First-principles data

compound  case  theory  remark  result
Ge(111), with one H on each top Ge atom  etch step (*Ge)GeH3 + HF(g) → *GeH + GeH3F(g) (HF breaking the last Ge-Ge back bond), 1.25 nm² cell  transition-state theory on r²SCAN+rVV10  this method missed its lab check on barriers  log10 of the rate of crossing the barrier in s⁻¹ (from the gas at 1 Torr, per free site, 25 °C) -23.2; log10 of the rate of crossing the barrier in s⁻¹ (from the gas at 1 Torr, per free site, 250 °C) -12.1; log10 of the rate of crossing the barrier in s⁻¹ (from the gas at 1 Torr, per free site, 600 °C) -6.1; log10 of the rate constant of crossing the barrier in s⁻¹ (from the adsorbed state, 25 °C) -16.5
(100) silicon with a 2×1 dimer reconstruction and every dimer atom singly Br-terminated  etch step (*Si)2(*SiBr)SiBr + NH3(g) → (*Si)2(*SiBr)Si(NH2) + HBr(g) (NH3 replacing Br), simulation cell of 1.18 nm²  transition-state theory on RPBE//r²SCAN+rVV10  r2SCAN+rVV10 missed its lab check on barriers; this method's largest rise lies between other states  log10 of the rate of crossing the barrier in s⁻¹ (from the gas at 1 Torr, per free site, 25 °C) -6.2; log10 of the rate of crossing the barrier in s⁻¹ (from the gas at 1 Torr, per free site, 250 °C) -2.6; log10 of the rate of crossing the barrier in s⁻¹ (from the gas at 1 Torr, per free site, 600 °C) -0.5
dehydroxylated α-quartz SiO$_{2}$(0001) with siloxane bridges  etch step (*O)2SiF2 + HCl(g) → (*O)SiClF2 + *OH (HCl breaking the Si-O back bond; once the site has reacted with 2 HF), simulation cell of 1.44 nm²  transition-state theory on RPBE//r²SCAN+rVV10  r2SCAN+rVV10 missed its lab check on barriers  log10 of the rate of crossing the barrier in s⁻¹ (from the gas at 1 Torr, per free site, 25 °C) -22.4; log10 of the rate of crossing the barrier in s⁻¹ (from the gas at 1 Torr, per free site, 250 °C) -11.9; log10 of the rate of crossing the barrier in s⁻¹ (from the gas at 1 Torr, per free site, 600 °C) -6.1
β-Si$_{3}$N$_{4}$(0001) at a coverage of 6.0 F nm⁻² plus 6.0 NH nm⁻²  ligand transfer F* + AlCl2(CH3) → Cl* + AlFCl(CH3), which hands Cl to a top Si atom (originally bonded to 3 N and 1 F), surface area of 1.50 nm² per cell  transition-state theory on r²SCAN+rVV10  this method missed its lab check on barriers; a higher saddle may lie on the way; a lower path may exist  log10 of the rate of crossing the barrier in s⁻¹ (from the gas at 1 Torr, per free site, 150 °C) -7.5; log10 of the rate of crossing the barrier in s⁻¹ (from the gas at 1 Torr, per free site, 250 °C) -6.1; log10 of the rate of crossing the barrier in s⁻¹ (from the gas at 1 Torr, per free site, 350 °C) -5.1; log10 of the rate constant of crossing the barrier in s⁻¹ (from the adsorbed state, 150 °C) -5.4; log10 of the rate constant of crossing the barrier in s⁻¹ (from the adsorbed state, 250 °C) -2.0; log10 of the rate constant of crossing the barrier in s⁻¹ (from the adsorbed state, 350 °C) 0.3